{"compound": "InGaZnO4 (amorphous, quench rate = 3 K/ps)", "system": "In atom (bonded to 6 O at 2.06 to 2.30 Å), defect-free, melt-quenched sample 3", "method": "LAK on r²SCAN geometries", "remark": "such values missed their lab check, which had only other elements; a learned potential made the glass", "quadrupole coupling C_Q of ¹¹⁵In [MHz]": -179}
{"compound": "amorphous 3:1:2 indium-gallium-zinc oxide", "system": "In atom (bonded to 6 O; 3.53 Å from the defect) at an O vacancy holding one H (charge -1; as H on metal; the missing O was bonded to 3 In and 1 Zn; nearest metals Zn at 1.7 Å, In at 2.1 Å, In at 2.4 Å, In at 2.5 Å and In at 3.5 Å)", "method": "r²SCAN", "remark": "such values missed their lab check, which had only other elements; a learned potential made the glass; it may ionize in a larger cell; metals trap two of the electrons, and in HSE06 such forms are almost never as stable as charge +1", "quadrupole coupling C_Q of ¹¹⁵In [MHz]": 92, "field-gradient asymmetry η": 0.24}
{"compound": "amorphous-phase In2O3", "system": "In atom (bonded to 6 O; 3.91 Å from the defect) at an O vacancy (charge +2; the missing O was bonded to 3 In; nearest metals In at 2.1 Å, In at 2.1 Å, In at 2.3 Å, In at 3.5 Å and In at 3.6 Å)", "method": "LAK on r²SCAN geometries", "remark": "such values missed their lab check, which had only other elements; a learned potential made the glass; includes a lasting rearrangement of the glass", "quadrupole coupling C_Q of ¹¹⁵In [MHz]": 211}
{"compound": "amorphous In-Ga-Zn oxide (In:Ga:Zn = 1:1:2)", "system": "In atom (bonded to 5 O and 1 H; to 6 O without the defect; 1.99 Å from the defect) at an O vacancy holding one H (charge +1; as H on metal; the missing O was bonded to 2 In and 2 Zn; nearest metals Zn at 1.8 Å, In at 2.1 Å, In at 2.3 Å, Zn at 2.5 Å and In at 3.1 Å)", "method": "r²SCAN", "remark": "such values missed their lab check, which had only other elements; a learned potential made the glass; the sign means little, as η is near 1", "quadrupole coupling C_Q of ¹¹⁵In [MHz]": -138, "field-gradient asymmetry η": 0.94}
{"compound": "amorphous In-Ga-Zn oxide (In:Ga:Zn = 2:1:3)", "system": "In atom (bonded to 6 O; to 5 O without the defect; 3.88 Å from the defect) at an O vacancy (charge 0; the missing O was bonded to 1 In, 1 Ga and 2 Zn; nearest metals Ga at 1.7 Å, In at 1.9 Å, Zn at 2.0 Å, Zn at 2.6 Å and Ga at 2.8 Å)", "method": "LAK on r²SCAN geometries", "remark": "such values missed their lab check, which had only other elements; a learned potential made the glass; it may ionize in a larger cell", "quadrupole coupling C_Q of ¹¹⁵In [MHz]": 128}
{"compound": "amorphous 3:1:1 indium-gallium-zinc oxide", "system": "In atom (bonded to 6 O; 3.89 Å from the defect) at interstitial H (charge +1; as a hydroxyl; nearest metals In at 2.6 Å, In at 2.6 Å, In at 3.0 Å, Ga at 3.2 Å and In at 3.8 Å)", "method": "HSE06 on r²SCAN geometries", "remark": "such values missed their lab check, which had only other elements; a learned potential made the glass", "quadrupole coupling C_Q of ¹¹⁵In [MHz]": -253}
{"compound": "amorphous 5:1:6 indium-gallium-zinc oxide", "system": "In atom (bonded to 6 O; 3.59 Å from the defect) at an O vacancy holding two H (charge 0; as two H on metals; the missing O was bonded to 1 In, 1 Ga and 1 Zn; nearest metals Zn at 1.9 Å, Ga at 1.9 Å, In at 2.3 Å, Zn at 3.4 Å and Zn at 3.5 Å)", "method": "r²SCAN", "remark": "such values missed their lab check, which had only other elements; a learned potential made the glass", "quadrupole coupling C_Q of ¹¹⁵In [MHz]": -298, "field-gradient asymmetry η": 0.70}
{"compound": "amorphous In-Ga oxide (In:Ga = 2:1)", "system": "In atom (bonded to 5 O; to 6 O without the defect; 2.63 Å from the defect) at an O vacancy (charge +2; the missing O was bonded to 2 In and 2 Ga; nearest metals Ga at 2.2 Å, In at 2.6 Å, In at 2.7 Å, Ga at 2.7 Å and Ga at 3.4 Å)", "method": "LAK on r²SCAN geometries", "remark": "such values missed their lab check, which had only other elements; a learned potential made the glass", "quadrupole coupling C_Q of ¹¹⁵In [MHz]": 207}
{"compound": "amorphous In-Ga oxide (In:Ga = 3:1)", "system": "In atom (bonded to 4 O; to 5 O without the defect; 2.48 Å from the defect) at an O vacancy holding one H (charge +1; as H on metal; the missing O was bonded to 2 In and 1 Ga; nearest metals Ga at 1.8 Å, In at 2.6 Å, In at 2.6 Å, Ga at 2.9 Å and In at 3.6 Å)", "method": "LAK on r²SCAN geometries", "remark": "such values missed their lab check, which had only other elements; a learned potential made the glass", "quadrupole coupling C_Q of ¹¹⁵In [MHz]": 243}
{"compound": "amorphous In-Ga oxide (In:Ga = 1:1)", "system": "In atom (bonded to 7 O; 3.89 Å from the defect) at interstitial H (charge -1; as H on metal; nearest metals Ga at 1.7 Å, In at 2.0 Å, In at 2.7 Å, Ga at 3.0 Å and In at 3.6 Å)", "method": "LAK on r²SCAN geometries", "remark": "such values missed their lab check, which had only other elements; a learned potential made the glass; usually not the lowest form at this charge", "quadrupole coupling C_Q of ¹¹⁵In [MHz]": -347}
{"compound": "amorphous In-Ga-Zn oxide (In:Ga:Zn = 10:1:1)", "system": "In atom (bonded to 5 O; 2.83 Å from the defect) at an O vacancy (charge +2; the missing O was bonded to 4 In; nearest metals In at 2.3 Å, In at 2.4 Å, In at 2.4 Å, In at 2.8 Å and In at 3.4 Å)", "method": "HSE06 on r²SCAN geometries", "remark": "such values missed their lab check, which had only other elements; a learned potential made the glass", "quadrupole coupling C_Q of ¹¹⁵In [MHz]": -444}
{"compound": "amorphous 2:2:1 indium-gallium-zinc oxide", "system": "In atom (with a share of the trapped electrons; neighbours O at 2.06, 2.13 and 2.32 Å; nearest metal In at 2.83 Å; 2.84 Å from the defect) at interstitial H (charge -1; as a hydroxyl; nearest metals Ga at 2.4 Å, Zn at 2.4 Å, Ga at 2.6 Å, In at 2.8 Å and Zn at 2.9 Å)", "method": "HSE06 on r²SCAN geometries", "remark": "such values missed their lab check, which had only other elements; a learned potential made the glass; it may ionize in a larger cell; metals trap two of the electrons, and in HSE06 such forms are almost never as stable as charge +1", "quadrupole coupling C_Q of ¹¹⁵In [MHz]": -376, "field-gradient asymmetry η": 0.81}
{"compound": "amorphous 1:3:2 indium-gallium-zinc oxide", "system": "In atom (bonded to 5 O; to 6 O without the defect; 2.76 Å from the defect) at interstitial H (charge -1; as H on metal; nearest metals Zn at 1.9 Å, In at 1.9 Å, Ga at 2.6 Å, In at 2.8 Å and Zn at 2.8 Å)", "method": "LAK on r²SCAN geometries", "remark": "such values missed their lab check, which had only other elements; a learned potential made the glass; usually not the lowest form at this charge; includes a lasting rearrangement of the glass", "quadrupole coupling C_Q of ¹¹⁵In [MHz]": 181}
{"compound": "amorphous In-Zn-O with In:Zn = 1:1", "system": "In atom (bonded to 6 O; 3.43 Å from the defect) at an O vacancy (charge 0; the missing O was bonded to 2 In and 2 Zn; nearest metals Zn at 1.6 Å, In at 2.0 Å, Zn at 2.1 Å, In at 2.3 Å and Zn at 3.4 Å)", "method": "LAK on r²SCAN geometries", "remark": "such values missed their lab check, which had only other elements; a learned potential made the glass; it may ionize in a larger cell", "quadrupole coupling C_Q of ¹¹⁵In [MHz]": 190}
{"compound": "amorphous 4:2:3 indium-gallium-zinc oxide", "system": "In atom (bonded to 6 O; 3.39 Å from the defect) at an O vacancy (charge +2; the missing O was bonded to 2 In and 2 Ga; nearest metals Ga at 2.3 Å, In at 2.3 Å, Ga at 2.6 Å, In at 2.6 Å and In at 3.4 Å)", "method": "r²SCAN", "remark": "such values missed their lab check, which had only other elements; a learned potential made the glass", "quadrupole coupling C_Q of ¹¹⁵In [MHz]": 231, "field-gradient asymmetry η": 0.82}
{"compound": "amorphous In-Zn oxide (In:Zn = 5:1)", "system": "In atom (bonded to 6 O at 2.09 to 2.42 Å), defect-free, quenched sample 1", "method": "LAK on r²SCAN geometries", "remark": "such values missed their lab check, which had only other elements; a learned potential made the glass; the sign means little, as η is near 1", "quadrupole coupling C_Q of ¹¹⁵In [MHz]": 111}
{"compound": "amorphous 2:1:1 indium-gallium-zinc oxide", "system": "In atom (bonded to 6 O; 3.76 Å from the defect) at an O vacancy (charge +2; the missing O was bonded to 1 In, 1 Ga and 1 Zn; nearest metals Ga at 2.1 Å, Zn at 2.1 Å, In at 2.3 Å, In at 3.7 Å and In at 3.8 Å)", "method": "r²SCAN", "remark": "such values missed their lab check, which had only other elements; a learned potential made the glass; the sign means little, as η is near 1", "quadrupole coupling C_Q of ¹¹⁵In [MHz]": 87, "field-gradient asymmetry η": 0.98}
{"compound": "amorphous In-Ga-Zn oxide (In:Ga:Zn = 1:1:4)", "system": "In atom (bonded to 6 O; 2.77 Å from the defect) at interstitial H (charge -1; as a hydroxyl; nearest metals Ga at 2.5 Å, Zn at 2.7 Å, In at 2.8 Å, Ga at 3.4 Å and Zn at 3.6 Å)", "method": "HSE06 on r²SCAN geometries", "remark": "such values missed their lab check, which had only other elements; a learned potential made the glass; metals trap two of the electrons, and in HSE06 such forms are almost never as stable as charge +1; includes a lasting rearrangement of the glass", "quadrupole coupling C_Q of ¹¹⁵In [MHz]": -221}
{"compound": "amorphous In-Zn-O with In:Zn = 1:3", "system": "In atom (bonded to 5 O at 2.07 to 2.20 Å), defect-free, melt-quenched sample 1", "method": "r²SCAN", "remark": "such values missed their lab check, which had only other elements; a learned potential made the glass", "quadrupole coupling C_Q of ¹¹⁵In [MHz]": 179, "field-gradient asymmetry η": 0.87}
{"compound": "amorphous In-Ga-Zn oxide (In:Ga:Zn = 4:1:1)", "system": "In atom (bonded to 5 O; 3.48 Å from the defect) at an O vacancy holding one H (charge +1; as H on metal; the missing O was bonded to 3 In and 1 Ga; nearest metals In at 2.2 Å, In at 2.3 Å, Zn at 2.8 Å, In at 2.8 Å and Ga at 3.3 Å)", "method": "r²SCAN", "remark": "such values missed their lab check, which had only other elements; a learned potential made the glass", "quadrupole coupling C_Q of ¹¹⁵In [MHz]": 212, "field-gradient asymmetry η": 0.81}
{"compound": "amorphous 5:1:3 indium-gallium-zinc oxide", "system": "In atom (bonded to 6 O at 2.11 to 2.35 Å) (the 2nd highest in coupling of 3 such), defect-free, melt-quenched sample 1", "method": "r²SCAN with semicore states", "remark": "such values missed their lab check, which had only other elements; a learned potential made the glass", "quadrupole coupling C_Q of ¹¹⁵In [MHz]": 143}